First-principles data

Task: estimate the r²SCAN+rVV10 result for SiClF3 in R3m.
Answer: shear modulus 5 GPa and Young's modulus 12 GPa